- Bi3InS6 (Cm), P substituting for S (site 3 of 6), 1 in 18: LDA (remark: doubtful: it includes the strain energy of another functional's geometry) substitution energy E_sub 1.79 eV
- Mg1 S3 Zn2 (100) surface (Cmc21, No. 36), 11.6 Å slab: LAK (remark: doubtful: it includes the strain energy of another functional's geometry) surface energy per unit area 0.53 J m⁻²
- Hf2 S2 Se4 Zr1 (P-3m1, No. 164), Nb_Zr center, site fraction 1/4: r2SCAN+D3(BJ) unit cell dimension a 3.702 Å, c-axis lattice parameter 18.27 Å, ⟨d⟩ from the doped site to its 6 NNs 2.624 Å, lattice volume change on a per-atom basis -1.208 %
- O7 V3 (Pmmn, No. 59), v_V (q = 0) center (7-fold site), 40-atom simulation cell: HISS (remark: doubtful) computed largest energy gap near the Fermi level 1.877 eV
- Ge1 Ti1 V1 (P4/nmm, No. 129): PET-OMat-S (machine-learned potential) average volume per atom 15.2 Å^3/atom
- As1 Ga6 N5 (P31m, No. 157): PBEsol directionally averaged hole effective mass (harmonic mean) 0.341 m_e, Hill-averaged shear modulus GH 86.90 GPa, E_Hill 219.5 GPa, highest phonon frequency at q = 0 for the cell used in the calculation 639.3 cm^-1, mixing enthalpy with respect to P63mc GaN and P63mc GaAs 143.2 meV/atom, ν_VRH 0.263
- F6 Ir1 K2 (P-3m1, No. 164), F_i (q = 0) center, 27-atom host supercell, chemical potentials taken from the elemental phases: SevenNet-0 (machine-learned potential) ΔEf -0.97 eV
- ordered Sn1.5Si3.5C (Cm, No. 8): PET-OMat-S (machine-learned potential) average volume per atom 18.8 Å^3/atom